Task: estimate the r2SCAN+rVV10 result for NbWTe4 (P-6m2, hexagonal) (+1% [1-100] uniaxial strain).
Answer: theoretical band gap 0.00 eV

Task: estimate the DFT (PBEsol) result for Zn2ZrTiO6 (C2/m, monoclinic) (+1% (001) biaxial strain).
Answer: theoretical band gap 2.33 eV

Q: What does r2SCAN meta-GGA give for RuRh2CoAl4 (P4mm, tetragonal) (-0.75% (001) biaxial strain)?
A: The theoretical band gap is 0.00 eV.

Task: estimate the PBE+D3(BJ) result for WSTe (P-6m2, hexagonal) ((0001) plane strained biaxially by +2.4%, remaining dimensions unchanged).
Answer: theoretical band gap 0.00 eV

Q: What does HSE06 hybrid DFT give for Ba2YPaO6 (Fm-3m, cubic)?
A: The theoretical band gap is 5.54 eV.

Q: What does PBE+rVV10L give for TaMoIn6 (P4/mmm, tetragonal) (+1.5% (100) biaxial strain)?
A: The theoretical band gap is 0.00 eV.

Task: estimate the PBE0 result for CdAl2SnO6 (P-3m1, trigonal) (-0.75% (0001) biaxial strain).
Answer: theoretical band gap 1.22 eV

Task: estimate the DFT (PBEsol) result for KLiO8I2 (R-3m, rhombohedral) (at p = 7.5 GPa).
Answer: theoretical band gap 1.68 eV

Q: What does PBEsol+SOC give for Ru5NiGe3Si3 (Imm2, orthorhombic) (+1.6% [010] uniaxial strain)?
A: The theoretical band gap is 0.00 eV.

Task: estimate the HSE06@PBE result for RbNaMgF4 (P4/mmm, tetragonal).
Answer: theoretical band gap 7.21 eV

Task: estimate the r2SCAN meta-GGA result for BaLuAl4Ge4 (P2/m, monoclinic).
Answer: theoretical band gap 0.00 eV

Task: estimate the rev-vdW-DF2 result for TaSi4C5 (P3m1, trigonal).
Answer: theoretical band gap 0.00 eV

Task: estimate the r2SCAN meta-GGA result for Sc3BN4 (Pm, monoclinic) (at p = 3 GPa).
Answer: theoretical band gap 1.02 eV

Q: What does PBE+D3 give for alumina (R3m, rhombohedral) (+0.8% [0001] uniaxial strain) (remark: doubtful)?
A: The theoretical band gap is 4.10 eV.
Experimentally, unstrained Al2O3 (phase not stated) has a band gap of 9.2 eV.

Q: What does GFN1-xTB (tight binding) give for an isolated sheet of WMoS4 (in-plane εxx = εyy = +1%)?
A: The theoretical band gap is 1.48 eV.

Task: estimate the DFT (PBE) result for zinc metasilicate (R32, rhombohedral) ((0001) plane strained biaxially by +2%, remaining dimensions unchanged).
Answer: theoretical band gap 2.61 eV

Task: estimate the PBE0 result for hafnium titanate (Pmmm, orthorhombic) (shear strain of +2.25% between the [001] and [100] directions).
Answer: theoretical band gap 4.08 eV
As measured, HfTiO4 (orthorhombic, Pbcn) has an optical gap of 3.42 eV (film, annealed, indirect allowed transition, XPS Hf:Ti 0.38:0.62, optical absorption).

Q: What does WC give for orthorhombic lanthanum dititanate (Cmc2_1, orthorhombic) (-1.2% [010] uniaxial strain)?
A: The theoretical band gap is 2.79 eV.
Experimentally, unstrained La2Ti2O7 (P21) has an optical gap of 4.0 eV.

Task: estimate the PBE0 result for Y2InAlN4 (P2/m, monoclinic).
Answer: theoretical band gap 3.33 eV

Task: estimate the RPBE result for Ge2Si (P3m1, trigonal) (+2% strain along [11-20], no Poisson relaxation) (remark: doubtful: the gap is so narrow that the bands may be crossed or inverted).
Answer: theoretical band gap 0.04 eV

Q: What does r2SCAN meta-GGA give for Pb3S2Te (P-3m1)?
A: The theoretical band gap is 0.83 eV.

Task: estimate the GW (G0W0 from PBE) result for lutetium fluoride (P-3m1, trigonal) (-1.2% [0001] uniaxial strain) (remark: doubtful).
Answer: theoretical band gap 7.23 eV

Q: What does GW (G0W0 from PBEsol) give for rutile SnO2 (P42/mnm) (+2% biaxial strain in the (110) plane)?
A: The theoretical band gap is 2.02 eV.
When unstrained SnO2 (P42/mnm) is measured, the band gap is 3.6 eV (0 K).

Task: estimate the HSE06 hybrid DFT result for indium niobate (P-4m2, tetragonal).
Answer: theoretical band gap 3.37 eV